{"compound": "Mo(111) with adsorbed Al(CH3)Cl2", "method": "rev-vdW-DF2", "remark": "this method missed its lab check on binding energies", "harmonic free energy of adsorption at 10 Pa (200 °C) [eV]": -2.17, "harmonic free energy of adsorption at 10 Pa (300 °C) [eV]": -1.89, "harmonic free energy of adsorption at 10 Pa (400 °C) [eV]": -1.62}
{"compound": "cyclo[C(CHCH3)CHCHCHCH] adsorbed on Ru(10-11)", "method": "rev-vdW-DF2", "remark": "this method missed its lab check on binding energies", "harmonic free energy of adsorption at 10 Pa (200 °C) [eV]": -2.57, "harmonic free energy of adsorption at 10 Pa (300 °C) [eV]": -2.26, "harmonic free energy of adsorption at 10 Pa (400 °C) [eV]": -1.96}
{"compound": "SiCl3CH3 adsorbed on Si-terminated tetragonal MoSi2(112)", "method": "rev-vdW-DF2", "remark": "this method missed its lab check on binding energies", "harmonic free energy of adsorption at 10 Pa (200 °C) [eV]": 0.77, "harmonic free energy of adsorption at 10 Pa (300 °C) [eV]": 1.00, "harmonic free energy of adsorption at 10 Pa (400 °C) [eV]": 1.24}
{"compound": "atomic I adsorbed on Si-terminated C54-TiSi2(111)", "method": "optB88-vdW//rev-vdW-DF2", "remark": "the same calculation in rev-vdW-DF2 missed its lab check on binding energies", "harmonic free energy of adsorption at 10 Pa (200 °C) [eV]": -1.46, "harmonic free energy of adsorption at 10 Pa (300 °C) [eV]": -1.26, "harmonic free energy of adsorption at 10 Pa (400 °C) [eV]": -1.06}
{"compound": "Ir(211) with adsorbed CH2CCH2", "method": "RPBE//rev-vdW-DF2", "remark": "the same calculation in rev-vdW-DF2 missed its lab check on binding energies", "harmonic free energy of adsorption at 10 Pa (200 °C) [eV]": -0.70, "harmonic free energy of adsorption at 10 Pa (300 °C) [eV]": -0.42, "harmonic free energy of adsorption at 10 Pa (400 °C) [eV]": -0.14}
{"compound": "Rh(111) with adsorbed C6H6", "method": "RPBE//rev-vdW-DF2", "remark": "the same calculation in rev-vdW-DF2 missed its lab check on binding energies; some starts fell apart, so it may be short-lived", "harmonic free energy of adsorption at 10 Pa (200 °C) [eV]": 0.68, "harmonic free energy of adsorption at 10 Pa (300 °C) [eV]": 0.95, "harmonic free energy of adsorption at 10 Pa (400 °C) [eV]": 1.21}